DFT results

We ran HSE06 on a neutral Zn vacancy in LaCu2Zn2 in I4/mmm (25-atom cell, from the pure elements) (remark: doubtful: it includes the strain energy of another functional's geometry) and found that its E_form is 0.85 eV.
We ran r2SCAN+SOC on a neutral Ta antisite on the W site (TaW) in MoWNbTa in Cmm2, orthorhombic (36-atom cell, from the pure elements) and found that its E_form is 0.01 eV.
When a neutral Zn vacancy defect (VZn) (site 2 of 3) in Zn₅Pd₆Mg in Cmmm, orthorhombic (36-atom cell, from the pure elements) is calculated with PBEsol, the E_form is 1.86 eV.
We ran PBEsol on a neutral Au vacancy in CaAuAs in P63mc (24-atom cell, from the pure elements) (remark: doubtful) and found that its E_form is 0.71 eV.